Calculated properties

* orthorhombic Ir<sub>2</sub>SiZr (Cmcm, no. 63): DFT (PBEsol) density of states within about 0.4 eV of the Fermi energy 0.564 states/eV per atom
* WPd4 (I4/m): hybrid DFT (HSE06) density of states within about 0.4 eV of the Fermi energy 0.500 states/eV per atom
* orthorhombic BaCuSi<sub>2</sub> (Cmcm, no. 63): DFT (PBEsol) density of states within about 0.4 eV of the Fermi energy 0.443 states/eV per atom
* HfZrZnN (Amm2), 1 + 1 superlattice: r²SCAN+SOC density of states within about 0.4 eV of the Fermi energy 0.393 states/eV per atom
* tetragonal Al<sub>2</sub>CuRu (P4/mmm, no. 123), 1 + 1 superlattice: MN15-L density of states within about 0.4 eV of the Fermi energy 0.270 states/eV per atom
* hexagonal Al<sub>3</sub>Hf<sub>2</sub>Os (P6<sub>3</sub>/mmc, no. 194): r²SCAN+SOC density of states within about 0.4 eV of the Fermi energy 0.554 states/eV per atom
* rhombohedral Pt<sub>3</sub>Ru<sub>2</sub> (R-3m, no. 166): MS1 density of states within about 0.4 eV of the Fermi energy 1.026 states/eV per atom
* trigonal HfTe<sub>4</sub>V (P-3m1, no. 164), 1 + 1 superlattice: SCAN+rVV10 density of states within about 0.4 eV of the Fermi energy 0.509 states/eV per atom, spin polarization near E<sub>F</sub> 55.51 %, highest spin magnetic moment among all atomic sites 1.822 Bohr magnetons
* tetragonal MnNi<sub>2</sub>Ta (I4/mmm, no. 139): rSCAN density of states within about 0.4 eV of the Fermi energy 0.631 states/eV per atom, spin polarization near E<sub>F</sub> -48.00 %, highest spin magnetic moment among all atomic sites 2.861 Bohr magnetons
* TaSeS (R-3m), 2 + 2 superlattice: MS-B86bl density of states within about 0.4 eV of the Fermi energy 0.479 states/eV per atom
* L10 IrTi: optB88-vdW density of states within about 0.4 eV of the Fermi energy 0.966 states/eV per atom
* C54 titanium disilicide: SOGGA density of states within about 0.4 eV of the Fermi energy 0.357 states/eV per atom
* orthorhombic Si<sub>4</sub>TiZr (Amm2, no. 38), 1 + 1 superlattice: TASK density of states within about 0.4 eV of the Fermi energy 0.230 states/eV per atom
* tetragonal NiPdSi (P4/nmm, no. 129): hybrid DFT (HSE06) density of states within about 0.4 eV of the Fermi energy 0.111 states/eV per atom
* monoclinic FeIrLa<sub>2</sub>Pd<sub>2</sub>Sb<sub>4</sub> (P2<sub>1</sub>/m, no. 11), 2 + 2 superlattice: mTASK (remark: doubtful: the k-mesh, or the interpolation on it, may be too coarse) density of states within about 0.4 eV of the Fermi energy 0.474 states/eV per atom
* tetragonal Co<sub>2</sub>IrNi<sub>2</sub> (P4/m, no. 83), 1 + 1 superlattice: PBEsol+SOC density of states within about 0.4 eV of the Fermi energy 1.431 states/eV per atom, highest spin magnetic moment among all atomic sites 1.498 Bohr magnetons, maximum absolute site-resolved orbital moment m<sub>orb</sub> 0.109 Bohr magnetons